Computed values

P segregant at the N-terminated Cu(111)/WC-type TaN(0001) coincidence interface, solute coverage 1 atom per 0.66 nm², 4:3 coincidence cell, 30° rotation, TaN strained -0.6% and -0.6% by r²SCAN (remark: not checked against measurements; an idealized interface, with no sites tried inside the TaN; the fracture surfaces are metastable) -> solute free-surface segregation energy, Cu fracture surface vs bulk Cu substitutional site (negative if favourable) -1.00 eV
α-Al2O3, P incorporated on the O sublattice (PO), total magnetic moment 0 μB for q = +3 and 1 μB for q = +2, metastable configuration at q = +2 by r²SCAN (remark: it has rearranged away from the named sites; one charge is never the lowest (negative U); such values missed their lab check) -> FWHM at 0 K of the luminescence from electron capture by a centre of charge +3 0.55 eV, photoluminescence linewidth at 0 K for recombination of a valence-band hole with the defect in charge state +2 0.56 eV
CH4 adsorbed on Ir(111) precovered with 5.8 CH3C per nm², 1.03 nm² cell by r2SCAN+rVV10//rev-vdW-DF2 (remark: the same calculation in rev-vdW-DF2 missed its lab check on clean surfaces) -> E_ads (negative if bound) -0.26 eV, shift in adsorption energy vs. the clean surface (positive if weaker) -0.07 eV
gaseous SnBr3I⁻, doublet, anion of: tribromoiodotin by ωB97X-D3(BJ) -> ZPVE 0.064 eV, lowest harmonic vibrational frequency 23 cm⁻¹, highest harmonic frequency 233 cm⁻¹
Ta(NMe2)5 adsorbed on bare monoclinic ZrO2(-111), coverage 0.75 per nm², intact by r2SCAN+rVV10 (remark: not checked against measurements; partly dissociated, with a bond stretched by over 18%) -> adsorption energy E_ads (negative = exothermic) -2.38 eV
gas-phase electron-impact dissociative ionization e + BHI → BI⁺ + H + 2e by ωB97M-V//ωB97X-D3(BJ) (remark: not checked against measurements) -> thermochemical onset at 0 K 12.13 eV
surface reaction CH3C(C)CC(CH2)CH2(ads) + O(ads) → CH3C(C)CC(CH)CH2(ads) + OH(ads) on Ru(10-15) by optB88-vdW//rev-vdW-DF2 (remark: the same calculation in rev-vdW-DF2 missed its lab check) -> ΔE‡ from the separately adsorbed reactants 1.62 eV
ferroelectric Pca2_1 HfO2(001) film sandwiched between Ti-terminated TiN(111) electrodes under short-circuit conditions, film thickness 8 cation planes, misfit strain taken up by rock-salt TiN, sharp interfaces, no domain walls, P measured from cubic fluorite by PBEsol with a finer k-mesh on r2SCAN+rVV10 geometries (remark: the same calculation in r2SCAN+rVV10 missed its lab check; includes any change in the interface's bonding) -> change in electron Schottky barrier height on polarization reversal (P away from minus toward the electrode) -0.01 eV
polar orthorhombic Pca21 phase of HfO2 in which aluminum replaces 12.5% of the cations, filling consecutive cation planes normal to c one at a time, and 3.12% of the oxygen atoms are removed for charge balance, σ = 0, Hf28Al4O62 supercell by r2SCAN+rVV10 -> average AIM (Bader) charge of Al 2.58 e, average AIM (Bader) charge of Hf 2.73 e, average AIM (Bader) charge of O -1.40 e
W(110) with 8.0 F per nm² on its terrace, etch step *WOF + *F → WOF2(g) (the W is an adatom, and takes F from the terrace), 1.13 nm² cell by r2SCAN+rVV10 (remark: not checked against measurements; a structure isn't fully relaxed; its electronic state is in doubt; other bonds change too; the open-shell product is less sure) -> ΔE_rxn including desorption of the products 4.83 eV, product desorption energy, starting from its lowest-energy adsorption mode found 4.80 eV
slab model of the orthorhombic Pca21 Hf0.5Zr0.5O2 (111) surface (free-standing, 5 cation layers), polar axis along c, alternating Hf and Zr planes, 5 H2O adsorbed per 45 Å² surface cell on each side by r2SCAN+rVV10 (remark: not checked against measurements) -> mean bond length ⟨d⟩ between OH and its 2 cation neighbours on the face with positive bound charge 2.20 Å, average net Bader charge of 2-fold cation-coordinated OH at the positive polar surface -0.71 e, mean bond length ⟨d⟩ between OH and its 3 cation neighbours on the face with positive bound charge 2.30 Å, average net Bader charge of 3-fold cation-coordinated OH at the positive polar surface -0.70 e, mean Bader charge of H2O bound to no cations (at the polarization's positive face) -0.02 e, mean bond length ⟨d⟩ between H2O and its 1 cation neighbour on the face with positive bound charge 2.36 Å
gas-phase reaction AlH2(CH3CH(CH3)O) → AlH2(CH3) + CH3CHO by ωB97M-V//PBE0-D3(BJ) (remark: not checked against measurements) -> reaction enthalpy at 298 K 174.1 kJ mol⁻¹
a-HfO2 slab with 6.7 surface OH per nm², reaction O-H* + Hf(MeCp)2Me(OMe) → O-Hf(MeCp)2Me* + MeOH (Hf(MeCp)2Me(OMe) = methoxo(methyl)bis(methylcyclopentadienyl)hafnium) at a full inhibitor layer of trimethoxy(propyl)silane (bound by Si(nPr)(OMe)3 + H* → SiC5H13O2* + CH4O; 2.5 per nm²), less one molecule per cell,, 10 Pa gas pressure, 1.19 nm² cell by transition-state theory on ωB97M-V//r2SCAN+rVV10 (remark: not checked against measurements; from a constrained structure, not a true saddle; one patch of a glass that a learned potential made; the products lie above the transition state; with estimated vibrations) -> Arrhenius activation energy at 250 °C, relative to the adsorbed state 1.59 eV, log10[k(250 °C)/s⁻¹] for the adsorbed precursor state reacting -4.5, log10 γ (γ = reaction probability per collision) at 250 °C -12.5
amorphous SiO2 with 4.1 OH per nm², reaction [C5H12O2Si]H* + RuO4 → [C5H12O2Si]ORuO2(OH)* at a full inhibitor layer of trimethoxy(propyl)silane (bound by Si(nPr)(OMe)3 + H* → SiC5H13O2* + CH4O; 2.8 per nm²), 1.45 nm² cell by HSE06-D3(BJ)//r2SCAN+rVV10 (remark: not checked against measurements; one patch of a glass that a learned potential made; the slab has a lower form) -> energy change of reaction from isolated reactants to adsorbed products -1.89 eV
Mo(110) (clean surface), ordered monolayer of the carboxylic acid C12H24O2 (R-COOH → RCOO* + ½ H2, R = undecyl), molecules packed at 4.77 per nm², 1 to a cell by optB88-vdW on rev-vdW-DF2 geometries (remark: not checked against measurements; a carboxylate has bent over, and binds through its carbon too) -> grafting energy per molecule from the vapour onto the ungrafted surface (favourable when negative) -3.56 eV
Hf0.5Zr0.5O2 with the monoclinic P21/c structure and 12.5% cationic substitution by Ce, in-plane lattice fixed to the polar phase's (001) plane at 0% biaxial strain, most stable orientation of this phase, one Hf14Zr14Ce4O64 special quasirandom structure by r2SCAN+rVV10 (remark: not checked against measurements) -> shortest edge length of the pseudo-cubic unit cell 5.093 Å, pseudocubic lattice parameter bpc, with apc ≤ bpc ≤ cpc 5.289 Å, long-axis lattice parameter of the pseudocubic cell 5.307 Å
Cr (single atom) / free-standing pristine 1L 1H-MoTe2 by HSE06+rVV10 on r2SCAN+rVV10 geometries (remark: the same calculation in r2SCAN+rVV10 missed its lab check) -> adsorption energy at the most stable site, relative to the isolated atom (positive = bound) 1.83 eV
amorphous In-Ga-Zn oxide (In:Ga:Zn = 1:3:6), O atom (bonded to 1 Ga and 3 Zn; 2.78 Å from the defect) at an O vacancy holding two H (charge 0; as two H on metals; the missing O was bonded to 1 In, 1 Ga and 1 Zn; nearest metals Ga at 2.2 Å, Zn at 2.2 Å, In at 2.3 Å, Zn at 3.3 Å and Zn at 3.5 Å) by LAK on r2SCAN geometries (remark: such values missed their lab check; a learned potential made the glass) -> ¹⁷O QCC (C_Q) -0.86 MHz
P42/nmc tetragonal ZrO2 containing 6.25% gadolinium and 6.25% tantalum on the metal sites, zero pressure, one Zr28Gd2Ta2O64 SQS by HSE06 on r2SCAN+rVV10 geometries (remark: not checked against measurements; 4f levels left out) -> HOMO energy relative to the polar Pca2_1 phase, anion-aligned -0.15 eV, CBM relative to the polar Pca21 phase's CBM, anion-aligned 0.07 eV
gaseous Mo(O2CH)2⁻, sextet, rearranged, anion of: bis(formato)molybdenum by r2SCAN-D4//ωB97X-D3(BJ) (remark: a ground state's spin is unsure) -> electronic energy of the quartet relative to the sextet 0.31 eV
additional O atom in a-Ta75Si25, one supercell, highest-energy transition state of the easiest percolating path, with Ta atoms at 1.95, 2.00 and 2.07 Å by r²SCAN (remark: a learned potential made the glass) -> Bader charge on O -1.27 e, O partial volume (approx.) 7.6 Å³, largest displacement of any host atom (here Ta) 0.39 Å
tetragonal (P42/nmc) HfO2 with Mn on 3.12% of the cation sites and compensating vacancies on 1.56% of the O sites, stress-free, one quasi-random Hf31MnO63 cell by HSE06 on r2SCAN+rVV10 geometries (remark: not checked against measurements) -> HOMO energy relative to the polar Pca2_1 phase, anion-aligned -0.21 eV, CBM relative to the polar Pca21 phase's CBM, anion-aligned 0.58 eV
perovskite-structured CaTiO3, (110) film clamped to the lattice of SrRuO3, space group Pna21, pseudocubic axes a ≤ b by LDA (remark: not checked against measurements) -> mean Ti polar displacement along the a axis 0.000 Å, site-averaged Ti polar displacement δb 0.000 Å, mean Ti polar displacement ⟨uc⟩ 0.098 Å
polar orthorhombic (Pca21) ZrO2 with N on 1.56% of the anion sites and F on 1.56% of the anion sites, σ = 0, Zr32O62NF supercell by PBEsol (remark: not checked against measurements) -> mean optical dielectric constant 5.54
intermediate (IM) on the aqueous-phase pathway for Sc–O bond breaking by HCl in the Sc(OH)2(H2O)-OSc(OH)2(H2O) cluster model of Sc2O3, 3 further explicit waters, etchant at 1 mol/L, its parts already together, a path on which the metal first binds the new group; at this point: with the bond whole and a new group other than water on the metal by B3LYP-D4/C-PCM -> Sc–O_LG distance (LG: leaving group) 2.101 Å, internuclear separation R(Sc–Cl) of the new bond 2.608 Å, angle θ between the newly formed bond and the bond to the leaving group (LG) 91 deg
zinc-blende InP, Sb incorporated on the In sublattice (SbIn), q = +1, S = 1/2, n_def = 1 × 10²⁰ cm⁻³, no scattering by free electrons or holes by r2SCAN + T-matrix and Boltzmann transport (remark: this method missed its lab check on dopants that give free carriers; the defect's scattering is probably a little low; leaves out scattering by the defect's spin or reorientation) -> lattice thermal conductivity reduction at room temperature 68 %, additional thermal resistivity at room temperature 33 m K/kW
regular Si-Si bond with added H and OH near the interface of nitrided SiO2 on Si(001), at a depth of 1.2 Å in the Si from interface 1 by r²SCAN (remark: one site in one model; a lower structure may be missing; not checked against measurements) -> passivation reaction energy (negative if exothermic) exchanging atoms with H2 molecules and O2 molecules (Fermi level at mid-gap of Si) -3.25 eV, passivation reaction energy (negative if exothermic) from H2O (Fermi level at mid-gap of Si) -0.77 eV
gaseous WOCl2 by PBE0-D3(BJ) (remark: a ground state's spin is unsure) -> total dipole moment 0.73 D, HOMO energy -6.88 eV, calculated HOMO-LUMO gap 3.46 eV, zero-point vibrational energy 13.6 kJ mol⁻¹, standard molar entropy S°_m(298 K) 343 J/(mol K)
beta-Ga2O3 (#12), Ar interstitial (Ar_i) by HSE06 (remark: the carriers may be the host's own; a lower state may be missing; the guest may have taken a host atom's site; this method missed its lab check) -> highest stable charge q 2 e
RhCl(PF3)2···HI precursor complex on the gas-phase oxidative-addition pathway to RhHClI(PF3)2, total electron spin 0 by ωB97X-D3(BJ) -> ΔS(298 K, 1 bar) relative to separated reactants -145.5 J/(mol K), Σq_Hirshfeld (atoms of reactant 1) -0.24 e
the reaction Hf(NH3)Cl2* → HfCl2* + NH3* on Hf/N-terminated HfN(100) by harmonic transition-state theory on rev-vdW-DF2 (remark: this method missed its lab check on barriers; the program warned about an electronic state) -> log10 of the forward rate coefficient in s⁻¹ at 200 °C 4.4, log10 of the forward rate coefficient in s⁻¹ at 300 °C 5.9, log10 of the forward rate coefficient in s⁻¹ at 400 °C 6.9, log10 of the reverse reaction rate per site in s⁻¹ at unit coverages and 300 °C 5.8
bare Pnma-NiSi(010) (shortest cell edge along b), Pt atom (bonded to 4 C, and to Si of the surface) of intact adsorbed Pt(MeCp)Me3, adsorbate coverage of 0.89 per nm² by RPBE ΔSCF on r2SCAN+rVV10 geometries (remark: not checked against measurements; the thin slab distorts; the surface is metastable, as it has a lower form; partly dissociated, with a bond stretched by over 18%; at best metastable, as a reacted form is lower; less sure for a transition metal in a compound) -> core-level Pt 4f7/2 binding-energy shift (relative to Pt bonded to 8 C in gaseous Pt(MeCp)Me3, after adding the adsorbate-free surface's work function) -1.35 eV